{"compound": "low-density amorphous InGaZnO4 (4.75 g/cm³)", "system": "O atom (bonded to 2 In and 1 Zn; 3.39 Å from the defect) at an O vacancy (charge 0; the missing O was bonded to 2 In and 1 Ga; nearest metals In at 1.7 Å, Ga at 1.7 Å, In at 1.8 Å, Zn at 3.4 Å and In at 3.8 Å)", "method": "DFT (r2SCAN)", "remark": "such values missed their lab check; a learned potential made the glass", "¹⁷O QCC (C_Q) [MHz]": 5.40, "electric field gradient asymmetry parameter": 0.21}